DFT results

NbNiCo2 in P4/mmm by PBEsol+DMFT => maximum long-time d-shell magnetic moment in the paramagnetic phase 0.253 Bohr magnetons, maximum instantaneous local moment of a d shell 1.728 Bohr magnetons, quasiparticle mass renormalization 1.538
VIr4Pd3 in I4/mmm by HSE => cell volume per atom 14.0 Å³ per atom